Simulation summary

Within DFT (r2SCAN), monoclinic Ba6Ga2O (P21/c) is found to have an incompressibility K of 17.9 GPa.

orthorhombic La2AuGa (Amm2) was studied in DFT (r2SCAN), where its incompressibility K equals 56.7 GPa.